Computed values

TbSb (Fm-3m, cubic); HSE06 hybrid DFT (remark: 4f levels left out); calculated VBM–CBM gap 0.00 eV
Y2Rh2CuSi3 (Amm2); r2SCAN meta-GGA; R(450 nm) 37 %; R(550 nm) 47 %; R(633 nm) 54 %; R(650 nm) 54 %
Rh2IrTe6 (C2/m); r2SCAN meta-GGA; avg. Im ε_inter for λ from 800 to 2500 nm 20
ScGa2 (I41/amd, tetragonal); r2SCAN meta-GGA; wavelength at the reflectance minimum 720 nm; reflectivity at the bottom of the spectral dip 57 %
Ca(O2)2 (P2/m); r2SCAN+rVV10; shear modulus of elasticity 19.8 GPa; elastic modulus (E) 50.9 GPa; Poisson's coefficient ν 0.29; ρ 2.60 g cm⁻³; bulk modulus 26.4 GPa; universal anisotropy index A^U 14
BiTiTeO6 (P-31c, trigonal); r2SCAN meta-GGA; magnitude of CQ(O) 5.27 MHz; O NQR frequency ν_NQR (highest line) 1.48 MHz
TlAg2PO4 (I222); r2SCAN meta-GGA; average QTAIM charge of Tl 0.78 e; average QTAIM charge of Ag 0.67 e; average QTAIM charge of P 3.83 e; average QTAIM charge of O -1.49 e
C14H10N2O (P-1, triclinic); r2SCAN+rVV10 shifted to the HSE06 gap; RI (long-wavelength limit) 1.89; electronic part of the relative permittivity (εel) 3.56; refractive index n (λ = 589 nm) 1.97; long-wavelength birefringence 0.519; birefringence (λ = 589 nm) 0.618; Abbe number 13
NiPu2ZrS5 (Cmc21, orthorhombic); r2SCAN meta-GGA; net magnetization 0.00 μB/atom
Ti2Ru3Ga (P4/mmm, tetragonal); r2SCAN meta-GGA; average QTAIM charge of Ti 1.46 e; average QTAIM charge of Ru -1.11 e; average QTAIM charge of Ga 0.41 e
AgCu2Br6 (C2/c); r2SCAN+U+rVV10; bare plasma frequency ωpl 0.95 eV; Fermi velocity vF (rms) 1.37 ×10⁵ m/s; ρλ 81.6 ×10⁻¹⁶ Ω m²; min. plasma freq. 0.60 eV; maximum plasma frequency 1.32 eV; figure of merit ρλ along the optimal transport axis 47.1 ×10⁻¹⁶ Ω m²
Ca4Pd4Si3 (C2/c, monoclinic); r2SCAN meta-GGA; 4d orbital population per Pd atom (occupied states) 9.4; EF-referenced center of mass of the occupied Pd 4d partial DOS -3.62 eV; 3p orbital population per Si atom (occupied states) 3.5; EF-referenced center of mass of the occupied Si 3p partial DOS -2.76 eV
Mg3MnNi2 (Fd-3m, cubic); r2SCAN meta-GGA; density of electronic states at εF 0.55 per eV per atom
K2Sc2TiS6 (C2/m, monoclinic); r2SCAN meta-GGA; nearest-neighbour Ti–S distance 2.46 Å; nearest-neighbour Sc–S distance 2.58 Å; nearest-neighbour K–S distance 3.14 Å
Li2PbSiSe4 (Cm, monoclinic); HSE06 hybrid DFT; calculated Eg^dir 2.54 eV; calculated energy gap including spin-orbit interaction 1.69 eV; calculated minimum vertical band gap in the presence of SOC 1.76 eV
Cs3MnH6 (Fm-3m, cubic); r2SCAN meta-GGA; bare plasma frequency ωpl 1.81 eV; Fermi velocity vF (rms) 3.36 ×10⁵ m/s; ρλ 52.3 ×10⁻¹⁶ Ω m²; current spin polarisation P 100 %